crystal, symmetry, system, functional, remark, result, measured
GeSb2SeTe3, No. 160, -, rev-vdW-DF2, -, calculated Eg 0.15 eV, -
AsBiSb2Se3Te3, No. 6, -, PET-OMat-S (machine-learned potential), doubtful: it includes the strain energy of another functional's geometry, alloy formation enthalpy from the Cm parent compounds Bi2Sb2Se3Te3 and As2Sb2Se3Te3 0.691 meV per atom, -
PtNiSi2, Pmn21, "(100) surface, 10.5 Å film", PBEsol, -, WF 4.96 eV, -
Cd3MgTe6Zn2, No. 156, "Cl substitutional on Te (site 6 of 6), on 1 of 18 sublattice sites", LDA, -, calculated widest gap in the density of states around EF 0.693 eV; calculated electronic gap between occupied and empty levels 0.000 eV, -
Al6As5P, P31m, -, HSE06, -, calculated Eg 2.46 eV, -
C54 Si2Ti, -, "(001) slab, t_film = 10.6 Å", PBEsol, -, WF 3.79 eV, Si2Ti (Fddd): work function = 3.95 eV
Ge5Si7, No. 146, -, MACE-MPA-0 (machine-learned potential), -, Hill-averaged shear modulus GH 47.88 GPa; Young's modulus (Voigt–Reuss–Hill average) 120.4 GPa; elastic constant C11 147.6 GPa; elastic constant C12 55.75 GPa; elastic constant C13 39.60 GPa; elastic constant C33 181.1 GPa, -
BrGe2P, No. 31, "ultrathin sheet, 2 ML", r2SCAN, -, valence band maximum below the vacuum level 5.68 eV, -
Mo2Si6W, No. 21, "neutral W vacancy defect, relative to the pure elements, supercell of 36 atoms", r²SCAN+rVV10, doubtful: it includes the strain energy of another functional's geometry, E_form 2.81 eV, -
HO2Sc, No. 36, "N substitutional on O (3-fold site), N doping level: 25%", r²SCAN+D3(BJ), -, net magnetic moment of the simulation cell (spin only) 1 μ_B, -
ordered In0.5Ga0.5As, No. 26, -, PBE, -, calculated Eg 0.00 eV, "In0.5Ga0.5As (alloy, F-43m): band gap = 0.72 eV (polycrystal, 300 K, direct, n = 5e16 to 2.5e18 cm-3, photoconductivity)"
N4ScTi3, No. 166, "Nb substitutional on Ti (site 1 of 2), Nb doping level: 16.7%", AM05, -, mean density of states in a window of roughly ±0.4 eV centred on EF 0.344 states/eV per atom, -